First-principles data

Crystal & Symmetry & System & Theory & Calculated energy gap [eV] & lab value \\
\hline
CsKMgPb & Ama2 & - & HSE06 & 0.19 & - \\
URe$_{2}$ & Cmcm & biaxially strained by +2% in the (001) plane & HSE06 & 0.00 & - \\
CdMnSSe & Pmm2 & - & TM & 0.24 & - \\
CsGdS$_{2}$ & P6$_{3}$/mmc & - & r²SCAN & 2.33 & - \\
SbSeCl & Pm & - & HSE06+D3(BJ) & 1.20 & - \\
beta-WB & Cmcm & +1.6% uniaxial strain along [010] & AM05 & 0.00 & unstrained WB (β, orthorhombic Bf CrB-type, Cmcm): band gap = 0 eV (metallic, no gap) \\
Cs2AgAuCl6 & I4/mmm & +0.8% uniaxial strain along [001] & optB88-vdW & 0.54 & - \\
HfCo$_{8}$ & I4/mmm & - & HSE06 & 0.00 & - \\